Simulation summary

Sr2Pt3Sn (R-3m)
functional: WC
remark: doubtful: it includes the strain energy of another functional's geometry
formation energy: -0.87 eV/atom

Ba2La2Ag2SeS5 (Cm)
functional: PBEsol
formation energy: -1.65 eV/atom

HfZrSSe2Te (P1)
functional: rVV10
formation energy: -1.26 eV/atom

Ca2RuNiGe2 (P-4m2)
functional: PET-OMat-S (machine-learned potential)
formation energy: -0.52 eV/atom

ZrPd2Zn (I4/mmm)
functional: PBEsol
formation energy: -0.68 eV/atom

Sc6NiPd2Zn3 (Cmmm)
functional: PBEsol
formation energy: -0.57 eV/atom

Sc3ZrN4 (Cmmm)
functional: r²SCAN
formation energy: -2.18 eV/atom

NaZr2SbTe2 (R-3m)
functional: BLYP
remark: doubtful: it includes the strain energy of another functional's geometry
formation energy: -0.83 eV/atom

K2SCl4IBr (I4)
functional: PET-OMAD-S (machine-learned potential)
formation energy: -0.98 eV/atom

Cd4SnGeO8 (C2/m)
functional: r²SCAN
formation energy: -1.49 eV/atom

ScSe (F-43m)
functional: PBEsol
formation energy: -1.27 eV/atom

MgCd2S2Se (I-4m2)
functional: WC
formation energy: -0.89 eV/atom

AlGaS2Te (Cc)
functional: HSE06
formation energy: -0.84 eV/atom

MgLa3O (Pm-3m)
functional: SCAN+rVV10
formation energy: -1.37 eV/atom

ZrSiO4 (I-4m2)
functional: rMS-RPBEl
formation energy: -2.95 eV/atom
expt.: ZrSiO4 (zircon, I41/amd): formation enthalpy = -2033.4 kJ/mol (298 K)

Ta2Al3In (Fmmm)
functional: PBEsol
formation energy: 0.14 eV/atom

Ta2NbSn2 (P4/mbm)
functional: LDA
remark: doubtful: it includes the strain energy of another functional's geometry
formation energy: 0.23 eV/atom

ScCo2Al (Fm-3m)
functional: RPA@PBEsol
remark: doubtful: it includes the strain energy of another functional's geometry
formation energy: -0.44 eV/atom

TiNb2CN2 (Cm)
functional: HSE06
formation energy: -0.98 eV/atom

Na2TeBr3Cl3 (Cm)
functional: HSE06
formation energy: -1.07 eV/atom

Pt2CuLi (Pmmm)
functional: HSE06
formation energy: -0.36 eV/atom

BiSbSSe2 (Cm)
functional: optB86b-vdW
remark: doubtful: it includes the strain energy of another functional's geometry
formation energy: -0.36 eV/atom

LaAuGe2 (R-3m)
functional: HSE06
formation energy: -0.60 eV/atom

vacancy-ordered double perovskite Cs2GeCl6
functional: LDA
formation energy: -1.66 eV/atom
expt.: formation enthalpy = -1451 kJ/mol (single crystal, 298 K)